[AMSET (on r2SCAN's bands)] cubic Zn2Ge3O8 in No. 212: μn (photodiode) = 229.5 cm²/(V s), μh (photodiode) = 9.2 cm²/(V s)